anatase TiO2 (101) surface without adsorbates, etch step *Ti + *OH + HBr(g) → *Ti-Br + H2O(g) (HBr turning OH into H2O; once the site has reacted with 1 HBr), lateral cell size: 1.16 nm²; RPBE//r2SCAN+rVV10 (remark: not checked against measurements; a higher saddle may lie on the way; includes a rearrangement after desorption; the barrier may be largely the molecule's release from another site); overall reaction barrier, taken as the greatest climb from any state to a later one on the energy profile including desorption: 0.51 eV
HfZrO4 in Pc, no. 7, carbon–hydrogen complex (C_O–H_i), at an O site coordinated by 1 Hf and 2 Zr (mean distance 2.11 Å), magnetic moment 0 μB in charge state +3 and 1 μB in charge state +2, metastable configuration in charge state +2; HISS (remark: it has rearranged away from the named sites; one charge is never the lowest (negative U); the carrier changes its orbital on the way; such barriers missed their lab check, and real ones can be far lower); Marcus barrier for electron capture in charge state +3: 0.00 eV
alpha-SnO in P4/nmm, no. 129, potassium–vacancy complex (KSn–VO), charge +1, atom: K with 3 O at 2.60 to 2.62 Å, part of the defect; PBEsol ΔSCF on r2SCAN geometries (remark: such values missed their lab check, which had only other elements); K 2p core-level shift with respect to K_Sn in the -1 charge state: 0.75 eV
a-InGaO (In:Ga = 2:1), Ga atom (bonded to 5 O; 3.88 Å from the defect) at an O vacancy (charge +2; the missing O was bonded to 4 In; nearest metals In at 2.2 Å, In at 2.4 Å, In at 2.6 Å, In at 2.7 Å and In at 3.5 Å); HSE06 on r2SCAN geometries (remark: such values missed their lab check; a learned potential made the glass); C_Q (e²qQ/h) of ⁷¹Ga: 6.4 MHz
amorphous In-Ga-Zn oxide (In:Ga:Zn = 1:3:6), Zn atom (bonded to 4 O at 1.89 to 2.06 Å), defect-free, quenched sample 7; LAK on r2SCAN geometries (remark: such values missed their lab check; a learned potential made the glass); ⁶⁷Zn C_Q: 28.0 MHz
Al–N bond cleavage in Al(NH2)2(NH3)-NHAl(NH2)2(NH3) (a cluster model of AlN) by F⁻ in aqueous solution, extra explicit H2O: 3, etchant: 1 mol/L, path: alternative to lowest found, mechanism: metal binds incoming group first; PBE0-D3(BJ)/SMD//B3LYP-D4 (remark: this method missed its lab check; the metal has fewer neighbors than in many solids, so may react far more easily than its film; the metal may hold too few waters; ωB97M-V's barriers on metals are below measured ones; forms with a further bridge, which can be much lower, were left out); ΔG‡ at 25 °C (maximum rise in G from the reactants or any prior minimum): 66.7 kJ mol⁻¹
atomic I adsorbed on Ni/Si-terminated NiSi(111) precovered with 1.9 Me-amd per nm², 1.54 nm² cell, Me-amd: N,N'-dimethylacetamidinate; r2SCAN+rVV10//rev-vdW-DF2 (remark: the same calculation in rev-vdW-DF2 missed its lab check on clean surfaces; the layer rearranges into a higher form than its reference, and a lower one may exist; the search may have missed a lower arrangement of the layer; the clean surface's cell may differ in width); change in E_ads with respect to the pristine surface (positive = less strongly bound): 0.01 eV
bare monoclinic HfO2(001), F atom (in C4F4; bonded to C; F-C 1.30 Å) of reacted hexafluorobutadiene (split into C4F4 (on Hf and O) and 2 × F (on Hf)), coverage 0.95 per nm²; PBEsol ΔSCF on r2SCAN+rVV10 geometries (remark: not checked against measurements; the surface is metastable, as it has a lower form; other products may be lower); ΔE_B(F 1s) relative to gas-phase C4F6, F bonded to C at 1.31 Å: -0.82 eV